{"compound": "4H-silicon carbide", "system": "complex formed by a F-on-C substitution and a Sc-on-Si substitution (FC–ScSi), 4H, q = +2, C site (4 × Si at 1.88–1.90 Å) + Si site (4 × C at 1.88–1.89 Å)", "method": "DFT-r2SCAN", "remark": "such values missed their lab check", "initial-state C 1s core-level shift ΔE_B with respect to the perfect crystal for the atom at 2.9 Å from the defect centre [eV]": 1.46, "C 1s binding energy shift from the defect-free crystal in the initial-state approximation, for one atom 3.1 Å from the defect centre (lower value of 2 site types at this distance) [eV]": 1.04, "initial-state C 1s core-level shift (CLS, binding-energy scale) from pristine bulk for one atom in the shell 3.1 Å from the defect center, higher in value of the shell's 2 site classes [eV]": 1.12, "C 1s binding energy shift from the defect-free crystal in the initial-state approximation, for one atom 3.2 Å from the defect centre (lower value of 2 site types at this distance) [eV]": 1.20, "initial-state C 1s core-level shift (CLS, binding-energy scale) from pristine bulk for one atom in the shell 3.2 Å from the defect center, higher in value of the shell's 2 site classes [eV]": 1.36, "initial-state Si 2p core-level shift ΔE_B with respect to the perfect crystal for the atom at 3.3 Å from the defect centre [eV]": 0.57}